SOGGA gives a neutral Zn vacancy defect (VZn) in La2 Sc1 Zn1 (space group P4mm) (32 atoms/cell) a DOS within ~0.4 eV of EF of 1.357 states/eV per atom.

HSE06 predicts that a neutral O vacancy defect (VO) (site 2 of 4) in Al2 La3 O9 Ti1 (space group Cmmm) (30-atom supercell, elemental reference states) (remark: doubtful: it includes the strain energy of another functional's geometry) has an energy of formation of 5.4 eV.

HSE06 gives Rb1 Sb2 Se4(001) (space group P-1) (9.3 Å thick film) a ⟨dNN⟩ of 2.661 angstrom, a film thickness (nucleus to nucleus) of 7.914 angstrom and a separation of the closest pair of atoms of 2.463 angstrom.

r2SCAN+D3(BJ) gives CsK2AsO4 (space group I-42m) (remark: doubtful) a hole effective mass mh* harmonically averaged over directions of 3.455 m₀.

LDA predicts that Pb3 Pd1 Sr1 (space group Fmm2) has a DOS within ~0.4 eV of EF of 0.396 states/eV per atom.

PBEsol gives InAlSb2 (space group R3m) a calculated largest Eg near the Fermi energy of 0.337 eV and a calculated energy of the lowest unoccupied state relative to the highest occupied state of 0.337 eV.

optB86b-vdW gives a (110) slab of Al1 Cu1 Pd1 Zn1 (approximately 11 Å thick, with Sn on the outermost Al sites) a DOS within ~0.2 eV of EF of 0.297 states/eV per atom.

PBEsol predicts that Ag1 La1 Se3 Sr1(010) (space group P21/m) (8.5 Å thick film) has an ionization potential (IP) of 4.9 eV.